Computed values

Formula	Symmetry	Case	Functional	Remark	Result	lab value
D03 Fe3Ge(110) surface	-	t_film = 4.0 Å	PBEsol	-	density of states within about 0.2 eV of the Fermi level 1.006 states/eV per atom; spin polarisation near the Fermi level -49.36 %; largest spin moment on one atom 2.693 μB	-
NiPt5GeSi2	No. 8	-	r2SCAN	-	density of states within about 0.4 eV of the Fermi level 0.263 states/eV per atom	-
In2SbBi(110) surface	No. 122	t_film = 9.4 Å	LDA	-	surface energy 0.48 J/m²	-
zincblende ZnPo	-	substitutional Ga impurity at the Zn site, substituted fraction x = 1/16	HSE06	doubtful: the cell isn't fully relaxed	calculated gap between filled and empty levels 0.000 eV	-
Zr5C4N	No. 71	neutral C vacancy (site 2 of 2), 30-atom supercell	r2SCAN+SOC	-	density of states within about 0.4 eV of the Fermi level 0.198 states/eV per atom	-
Sc2SbSe	No. 187	substitutional Bi impurity at the Sb site, substituted fraction x = 1/12	SevenNet-0 (machine-learned potential)	-	substitution energy 0.47 eV	-
Ir8Fe	No. 139	-	HSE06	doubtful: it includes the strain energy of another functional's geometry	formation energy -0.04 eV per atom	-
LaLuO2(11-20) surface	No. 166	t_film = 5.1 Å	SG4	-	work function 2.73 eV	-
Ca3Mg4	I4/mmm	(101) surface, 11.1 Å film	vdW-DF-cx	doubtful	density of states within about 0.2 eV of the Fermi level 0.741 states/eV per atom	-
Al6Pd4Ca	No. 187	neutral Pd-on-Al antisite (12-fold site), 33-atom supercell	TM	-	density of states within about 0.4 eV of the Fermi level 0.386 states/eV per atom	-
FeOBr	P2/c	neutral O vacancy, 24-atom cell	HSE12	doubtful	calculated widest gap near the Fermi level 1.780 eV	-
AlWNb2C2	No. 156	neutral W vacancy (6-fold site), pure-element reservoirs, 48-atom supercell	r2SCAN	-	formation energy 1.40 eV	-
YVO4	Cmcm	-	r2SCAN	-	calculated widest gap near the Fermi level 3.696 eV; calculated gap between filled and empty levels 3.696 eV	YVO4 (I41/amd): band gap = 3.7 eV (phosphor host, Eu activated)
V2MgO6	No. 12	substitutional As impurity at the O site (2-fold site), substituted fraction x = 1/36	LDA	doubtful: it includes the strain energy of another functional's geometry	substitution energy 5.92 eV	-
AlCu4Sc5	-	film, in (101) orientation,, approx. thickness: 13 Å, orientation: {510} (parent cubic basis), substitution: Ag for outermost Cu	PBEsol	-	mean distance to the nearest neighbour 2.734 Å; height between the outermost atoms 12.11 Å; distance from a replaced site to the nearest atom of the rest of the film 2.797 Å	-
InCdPSe(11-20) surface	No. 160	t_film = 4.2 Å	PBEsol	-	ionization potential 5.60 eV	-
Fr3KBr2Cl2	Cmmm	-	HSE06	-	shear modulus (Hill average) 5.83 GPa; Young's modulus (Hill average) 15.03 GPa; energy of mixing from Fr3KBr4 and Fr3KCl4 in the Cmmm structure 1.690 meV/atom; Poisson's ratio (Hill average) 0.289; longitudinal speed of sound in a polycrystal 2.151 km/s; transverse speed of sound in a polycrystal 1.171 km/s	-
Heusler GaPd2Sc	-	-	r2SCAN-L	doubtful: it includes the strain energy of another functional's geometry	formation energy -0.81 eV per atom	-
Ga2AlPSb2	P1	neutral Al-on-Ga antisite (site 3 of 4), 36-atom cell, from the pure elements	LDA	doubtful: it includes the strain energy of another functional's geometry	formation energy -0.24 eV	-
Mg5SrSe2S4	No. 5	-	HSE06	-	volume 20.1 Å³ per atom	-
NpH3	P-3m1	neutral N interstitial, 48-atom cell, H-rich	PBEsol+D3(BJ)-ATM	doubtful: it includes the strain energy of another functional's geometry	formation energy -2.96 eV	-
IrMnSrP2(100) surface	No. 119	t_film = 7.9 Å	PBEsol	-	net magnetic moment 0.45 μB per atom	-
Pt2Ir	-	film, in (10-10) orientation,, approx. thickness: 12 Å, orientation: {211} (parent cubic basis), substitution: Ni for outermost Pt	r2SCAN	-	net magnetic moment 0.31 μB per atom	-
Sb6SeTe8	No. 12	free-standing 2D crystal, 2 monolayers	r2SCAN+D3(BJ)	-	hole mass (harmonic mean over directions) 0.539 m_e	-